Computed values

| Formula | Symmetry | System | Theory | Remark | ΔE_sub [eV] |
|---|---|---|---|---|---|
| SnSb3 | Pmm2, No. 25 | Bi atom occupying a Sb lattice site (next to 2 Sb and 4 Sn), site fraction 1/24 | PBEsol | doubtful | 0.1 |
| GeSb4S7 | P21/m, No. 11 | Cl atom occupying a S lattice site (site 6 of 7), site fraction 1/28 | r2SCAN | doubtful: it includes the strain energy of another functional's geometry | 0.1 |
| NaAuTe | P63/mmc, No. 194 | Pb atom occupying an Au lattice site, site fraction 1/8 | PBEsol+D3(BJ) | doubtful: it includes the strain energy of another functional's geometry | 1.1 |
| Ta2NbN3 | P63/mmc, No. 194 | Sb atom occupying a Ta lattice site, site fraction 1/16 | SevenNet-l3i5 (machine-learned potential) | - | 4.3 |
| ordered Cd0.6Zn0.4S0.6Te0.4 | Cm, No. 8 | Al atom occupying a Cd lattice site (site 2 of 3), site fraction 1/9 | WC | doubtful: it includes the strain energy of another functional's geometry | 0.3 |
| HfMoSn2Se8 | - | Ga atom occupying a Sn lattice site in a sheet, site fraction 1/6 | MS1 | doubtful: it includes the strain energy of another functional's geometry | 0.0 |
| stannite Cu2HgGeS4 | I-42m | Si substituting for Hg, 1 in 4 | r2SCAN | - | 0.8 |
| D011 NiAl3 | - | Pb atom occupying an Al lattice site (3-fold site), site fraction 1/24 | mBEEF | doubtful: it includes the strain energy of another functional's geometry | 2.0 |
| ordered In0.25Ga0.75P0.75As0.25 | Amm2, No. 38 | Sn atom occupying a Ga lattice site (next to 1 As and 3 P), site fraction 1/12 | HSE06 | doubtful: it includes the strain energy of another functional's geometry | 2.0 |
| hexagonal Sb2Te | - | Lu atom occupying a Sb lattice site (site 1 of 3), site fraction 1/24 | r2SCAN-L | doubtful: it includes the strain energy of another functional's geometry | -1.3 |
| ordered PbSe0.5Te0.5 | R3m, No. 160 | Sb atom occupying a Se lattice site, site fraction 1/7 | LDA | doubtful: it includes the strain energy of another functional's geometry | 1.4 |
| A15 V3Al | - | As atom occupying an Al lattice site, site fraction 1/8 | PBEsol | - | -1.5 |
| La2AgBi | P4/mmm, No. 123 | Cd atom occupying an Ag lattice site, site fraction 1/8 | AM05 | doubtful: it includes the strain energy of another functional's geometry | -0.2 |
| Hf3GaN2 | P63/mmc, No. 194 | P atom occupying a N lattice site, site fraction 1/16 | r2SCAN | - | 3.0 |
| ordered SrZr0.5Ti0.5O3 | C2/m, No. 12 | Ba atom occupying a Sr lattice site, site fraction 1/6 | r2SCAN | - | 0.2 |
| YB4 | P4/mbm, No. 127 | Br atom occupying a B lattice site (site 2 of 3), site fraction 1/32 | PET-OMAD-S (machine-learned potential) | - | 5.8 |